DFT results

According to r2SCAN meta-GGA, a Zn atom (bonded to 5 O and 1 H; to 5 O without the defect; 1.81 Å from the defect) at interstitial H (charge -1; as H on metal; nearest metals Zn at 1.7 Å, Zn at 1.8 Å, In at 2.1 Å, In at 3.1 Å and In at 3.3 Å) in amorphous indium gallium zinc oxide with an atomic ratio of In:Ga:Zn = 2:1:1 (remark: such values missed their lab check; a learned potential made the glass; usually not the lowest form at this charge) has a quadrupole coupling C_Q of ⁶⁷Zn of -10.4 MHz and a field-gradient asymmetry η of 0.33.
At the r2SCAN+rVV10 level, a Cl atom (in a molecule with no bond to the surface; bonded to 2 F) of intact adsorbed ClF3 on clean a-InGaZnO₄ slab (areal coverage of 0.86 per square nanometer) (remark: one small patch, and a learned potential made the glass; partly dissociated, with a bond stretched by over 18%; at best metastable, as a reacted form is lower) shows a bond length Cl-F of 1.68 Å and a height above the adsorbate-free surface's top heavy atom of 0.3 Å.
At the RPBE//r2SCAN+rVV10 level, the etch step F2(g) → 2 F (near the surface, with no covalent bond to it), with none of the surface's bonds parted, where F isn't free, but shares its unpaired electron with O, 2.0 Å away (the first reaction of F2 near the Si-O back bond of (*O)SiF3; once the site has reacted with 2 HF) on SiO₂(101) (α-cristobalite) with 4.9 F nm⁻² (1.63 nm² surface cell) (remark: not checked against measurements) shows an adsorption energy before reaction (negative if bound) of 0.20 eV.
At the r2SCAN ΔSCF on r2SCAN+rVV10 geometries level, an N atom (in C6H18N3Sn; bonded to 2 C and Sn) of reacted Sn(NMe2)4 (split into C6H18N3Sn (on Co and Si) and C2H6N (on Si)) on clean Si-Co-Si trilayer-terminated CoSi₂(111) (areal coverage of 0.91 per square nanometer) (remark: its lab check passed, but had no case like this; other products may be lower; the hole is probably overscreened in this small cell) shows a core-level N 1s binding energy (from the Fermi level, calibrated to one measured line) of 398.23 eV.
According to HSE06 on r2SCAN geometries, an O atom (bonded to 1 In and 3 Zn; 3.09 Å from the defect) at interstitial H (charge +1; as a hydroxyl; nearest metals Ga at 2.3 Å, Zn at 2.4 Å, Ga at 2.7 Å, Zn at 2.9 Å and Ga at 3.6 Å) in amorphous indium gallium zinc oxide with an atomic ratio of In:Ga:Zn = 1:1:2 (remark: such values missed their lab check; a learned potential made the glass) has a quadrupole coupling C_Q of ¹⁷O of 0.73 MHz.
According to r2SCAN-D4//ωB97X-D3(BJ), the gas-phase dissociation Rh(iPr-amd)(CO) → Rh(iPr-amd) + CO (iPr-amd: N,N'-diisopropylacetamidinato) (remark: not checked against measurements; a ground state's spin is unsure) has a bond dissociation energy at 0 K of 2.81 eV.
According to rev-vdW-DF2, AlH2Br adsorbed on Mo(110) (remark: some starts fell apart, so it may be short-lived) has a zero-point energy change on adsorption of 0.04 eV, a net Bader charge on the adsorbate of -0.28 e, a work function change on adsorption (one adsorbate per 1.12 nm²) of 0.41 eV and a highest harmonic wavenumber of the adsorbate of 1476 cm-1.
At the r2SCAN meta-GGA level, AlN (wurtzite), Hf content 6.25% of cation sites, compensating cation vacancies 2.08% of cation sites (no applied stress, one SQS realization with cell contents Al₄₄Hf₃N₄₈, uniformly poled (one domain)) (remark: not checked against measurements) shows an elastic constant C11 of 369 GPa, an elastic constant C12 of 137 GPa, an elastic constant C13 of 108 GPa, an elastic constant C33 of 328 GPa and an elastic constant C44 of 112 GPa.
At the RPBE//rev-vdW-DF2 level, CH₃C(CH₃)NH adsorbed on CoSi(100) exposing both Co and Si atoms (remark: the same calculation in rev-vdW-DF2 missed its lab check) shows an adsorption energy (negative if bound) of -0.63 eV and a formation energy (against CH4(g), NH3(g) and H2(g)) of 2.85 eV.
At the PBEsol on r2SCAN+rVV10 geometries level, Al in place of Hf at the 180° domain wall on (100) in polar orthorhombic (Pca21) HfO2 (with the tetragonal pattern reversed and the polar layers in register, charge -1, defect at (0, 0, 0) of the non-polar parent's cell, one defect per 51 Å² of wall, wall moving with oxygen crossing the cation plane) (remark: not checked against measurements) shows a barrier for the same area of wall without the defect of 0.103 eV.
According to transition-state theory on PBEsol with r2SCAN+rVV10's prefactor, a single Cu adatom on one pseudomorphic layer of Ag grown on W(110) (remark: not checked against measurements; the clean slab's structure differs between functionals; the added element's arrangement is assumed) has a rate per path of hopping in the easiest direction (25 °C) of 7.9e+06 s⁻¹, a rate per path of hopping in the easiest direction (100 °C) of 9.8e+07 s⁻¹, a rate per path of hopping in the easiest direction (250 °C) of 1.7e+09 s⁻¹ and a rate per path of hopping in the easiest direction (400 °C) of 8.4e+09 s⁻¹.
At the PBEsol ΔSCF on r2SCAN+rVV10 geometries level, a Cl atom (in ClHSi; bonded to Si, and to Ru of the surface) of reacted SiH2Cl2 (split into ClHSi (on O and Ru), H (on Ru) and Cl (on Ru)) on Ru(0001)-p(2×2)-O (θ = 1/4, hcp sites) (areal coverage of 0.99 per square nanometer) (remark: its lab check passed, but had no case like this; other products may be lower) shows a core-level Cl 2p3/2 binding energy (from the Fermi level, calibrated to one measured line) of 198.88 eV.
At the harmonic transition-state theory on RPBE//rev-vdW-DF2 level, the reaction SiI3OC(CH3)(CHC(CH3)(O))* → acac* + SiI3* on Si-terminated PtSi(011) (axes b < a < c) (acac: acetylacetonate) (remark: only an estimate, as no saddle converged) shows a log10 of the reaction probability per collision from the gas (300 °C) of -6.5.
According to PBEsol on rescaled r2SCAN geometries, He trapped at a vacancy of Si in TiSi₂ (Fddd, #70) (He coordinated by 1 Ti, vacancy formation energy included, He referenced to He gas and removed Si to elemental Si) (remark: not checked against measurements) has a solution energy (without zero-point energy) of 4.12 eV and a solution energy (with zero-point energy from r2SCAN) of 4.21 eV.
According to HSE06 hybrid DFT, calcium at the silicon position (CaSi) in 4H-SiC (ground-state structure at each charge state q) (remark: the spin is unsure; not checked against measurements) has a transition level above valence band (0/-1) of 1.11 eV, a pressure coefficient of the transition level's height above the valence band (0/-1) of 4 meV/GPa and a pressure coefficient of the transition level's depth below the conduction band (0/-1) of -1 meV/GPa.
According to r2SCAN+rVV10, zincblende Ga₀.₇₅Sc₀.₂₅N with 12.5% Lu cation substitution (unstressed, disorder represented by a single Ga₃₀Sc₁₂Lu₆N₄₈ quasirandom cell) (remark: not checked against measurements) has an energy relative to the wurtzite phase of 73.9 meV per formula unit.
According to binary-encounter-Bethe (BEB) theory on Hartree-Fock orbitals with an ωB97M-V threshold, gaseous IrOBr3 (name: tribromooxoiridium) (remark: not checked against measurements; Hartree-Fock's electronic state may differ from DFT's) has a peak total electron-impact ionization cross section of 16.7 Å² and an electron energy at the peak of the ionization cross section of 70 eV.
At the DFT-LDA level, the midpoint structure between the AbbA BccB and AbbA CaaC registries of R-stacked bilayer InSe (anion sites in capitals, lowest plane first, at a biaxial strain of +1%) (remark: not checked against measurements) shows an energy relative to AbbA BccB stacking of 23.04 meV per unit cell and an interlayer spacing between the facing atomic planes of 3.006 Å.
At the r2SCAN on HSE06 geometries level, La on Zr's site in HfZrO4 (Pc) (polar orthorhombic phase, Hf and Zr in alternate (001) planes, charge 0, spin 1/2, about C1 symmetry, nucleus: La with 8 O at 2.30 to 2.94 Å, part of the defect, 2.32 Å from the atom with the most spin) (remark: a lower, rearranged state exists; the isotropic part lacks core polarization) shows an isotropic ¹³⁹La hyperfine coupling a of 130 MHz and an axial ¹³⁹La hyperfine coupling b (A∥ = a + 2b) of 51.6 MHz.
According to LDA on r2SCAN+rVV10 geometries, substitutional Zr on the Ga site at the 180° domain wall lying in the (213̄0) plane of wurtzite GaN (IDB* with kinks 2.5 u.c. apart, migration step = shift of the existing kinks, q = +1, A_wall = 87 Å² per defect) (remark: not checked against measurements; uncorrected for its images' field, which can attract the wall) has a barrier for the wall to step through the defect (easier direction) of 0.760 eV, a barrier for the wall to step through the defect (harder direction) of 0.765 eV, a highest overall climb for the wall to pass the defect (easier direction) of 1.315 eV and a highest overall climb for the wall to pass the defect (harder direction) of 1.340 eV.
According to transition-state theory on r2SCAN+rVV10, the reaction O-H* + HfI4 → O-HfI3* + HI at a full inhibitor layer of aniline (bound by aniline + OH* → C6H6N* + H2O; 4.2 per nm²) on amorphous HfO₂ surface with an OH density of 6.7 nm⁻² (in-plane cell area 1.19 nm², pressure of the gas 10 Pa) (remark: not checked against measurements; a higher saddle may lie on the way; one patch of a glass that a learned potential made; other bonds change too; with estimated vibrations) has a log10 of the net rate per site in s⁻¹, ignoring competing reactions (150 °C) of -27.1, a log10 of the net rate per site in s⁻¹, ignoring competing reactions (250 °C) of -22.4 and a log10 of the net rate per site in s⁻¹, ignoring competing reactions (350 °C) of -19.1.
At the transition-state theory on r2SCAN+rVV10 level, the reaction MoCl5 → MoCl4* + Cl* at a full inhibitor layer of ethanol (bound by EtOH → C2H5O* + ½ H2; 4.7 per nm²) on bare Cu(111) (1.48 nm² cell, gas at 10 Pa) (remark: not checked against measurements; an unconfirmed saddle; the inhibitors move aside, over an unknown barrier; the product can fall back, so it assumes a further step that takes 1 s; with estimated vibrations) shows a log10 of the net rate per site in s⁻¹, ignoring competing reactions (250 °C) of -4.5, a log10 of the net rate per site in s⁻¹, ignoring competing reactions (400 °C) of -3.4 and a log10 of the net rate per site in s⁻¹, ignoring competing reactions (550 °C) of -2.7.
At the ωB97X-D3(BJ) level, gaseous B2H6⁺ (doublet, cation of: diborane) shows a least positive Hirshfeld charge on one B atom of 0.20 e, a most positive Hirshfeld charge on one B atom of 0.21 e, a least positive Hirshfeld charge on one H atom of 0.05 e, a most positive Hirshfeld charge on one H atom of 0.14 e, a lowest Hirshfeld spin population on one B atom of 0.12 and a highest Hirshfeld spin population on one B atom of 0.25.
According to B3LYP-D4/C-PCM with no outer waters, [Cu(H₃SiO₄)₂(H₂O)₄] in water (octahedral, doublet, ligand bound by 2 O, protonated at O ×6; ligand, in any protonation state: silicate) has a O-H bond length of the most positive H of 0.971 Å, a zero-point energy of 507.2 kJ/mol and a coordination number of Cu of 6.
At the rev-vdW-DF2//r2SCAN+rVV10 level, the reaction Ge2H6(g) → Ge2H5* + H* (dissociative adsorption) at two bonded surface atoms (bare Si and bare Si) on H-terminated Si(110) except at the reaction site (1.25 nm² surface cell) (remark: not checked against measurements; other bonds change too; the product isn't quite the equation's) shows a reaction energy (from the separated reactants to the product) of -1.33 eV.
At the r2SCAN meta-GGA level, a vacancy of O in beta-Ga2O3 (C2/m) (on the O site with 3 Ga neighbours at a mean 1.87 Å, net spin 1 μB at charge +1 and 0 μB at charge 0, in a metastable form at charge +1) (remark: one charge is never the lowest (negative U); the host also self-traps holes; such energies were too low in their lab check) shows a vertical emission energy if radiative (hole capture at charge 0) of 0.07 eV and a vertical photoionization energy (hole release from charge +1) of 2.42 eV.
At the rev-vdW-DF2 level, an ordered monolayer of the carboxylic acid C5H10O2 (R-COOH → RCOO* + H*, R = butyl, H* on a surface anion) on clean (0001) facet of α-phase Al₂O₃ (coverage 5.11 molecules nm⁻², 1 per surface cell) (remark: this kind of calculation missed its lab check; such changes were mostly too negative) shows a change in work function on coating (the step in the vacuum level, with no band bending) of -0.37 eV.
At the DFT (PBEsol) level, La5Ru3Al2 (I213) (r2SCAN structure) shows a ballistic conductance per area (across the (001) plane) of 0.226 ×10¹⁵ S/m², a ballistic conductance per area (across the (110) plane) of 0.226 ×10¹⁵ S/m² and a ballistic conductance per area (across the (111) plane) of 0.228 ×10¹⁵ S/m².
According to HSE06 on r2SCAN geometries (VASP), S on P's site at the intrinsic stacking fault on (111) in InP (F4̄3m, #216) (net charge +1 e) (remark: not checked against measurements; uncertain by about 0.005 eV from the potential step across the fault) has a segregation energy (on the site nearest the fault plane, negative if bound, from the side of the polar fault on which the guest's energy is lower) of 0.009 eV and a segregation energy (on the lowest site near the fault, negative if bound, from the side of the polar fault on which the guest's energy is lower) of -0.008 eV.
At the ωB97X-D3(BJ) level, gaseous Ti(NHMe)4⁻ (doublet, anion of: tetrakis(methylamido)titanium) shows a Ti-N distance (center to ligand) of 1.996 Å, a smallest N-Ti-N angle of 106 degrees and a largest N-Ti-N angle of 117 degrees.
According to RPBE//rev-vdW-DF2, RuO₂ adsorbed at the Ru/Si-terminated (110) face of CsCl-type RuSi (remark: the same calculation in rev-vdW-DF2 missed its lab check on binding energies; the surface itself rearranges) has a harmonic free energy of adsorption at 10 Pa (200 °C) of -2.17 eV, a harmonic free energy of adsorption at 10 Pa (300 °C) of -1.89 eV and a harmonic free energy of adsorption at 10 Pa (400 °C) of -1.60 eV.
At the RPBE ΔSCF on r2SCAN+rVV10 geometries level, a C atom (in CH3; bonded to 3 H, and to Ir of the surface) of the adsorbed product of the step SiMe3* → SiMe2* + Me* (earlier: SiMe3(NMe2) dissociates at its bond to NMe2) on bare Ir(111) (coverage 0.98 per nm²) (remark: its lab check passed, but had no case like this; the product may have lower forms) shows a core-level C 1s binding energy (from the Fermi level, calibrated to one measured line) of 282.93 eV.